Simulation summary

WC predicts that the (0001) surface of Co2GaGe2 in P-3m1 (14.1 Å film) has a density of states within about 0.2 eV of the Fermi level of 0.438 states/eV per atom. MS-PBEl predicts that a neutral helium interstitial in Ti$_{2}$AgAl$_{3}$ intermetallic in No. 166 (24 atoms per supercell, pure elements as reference) (remark: doubtful: it includes the strain energy of another functional's geometry) has a defect formation energy of 3.0 eV. r2SCAN+D3(BJ) gives a sheet of TiSn2TaS8 in P2/m (1 layer) (remark: doubtful) a density of states within about 0.2 eV of the Fermi level of 0.169 states/eV per atom. PBEsol gives the (1 0 0) surface plane of Ca$_{2}$Au$_{2}$Al intermetallic in No. 15 (9.8 Å thick film) a surface energy of 0.7 J/m².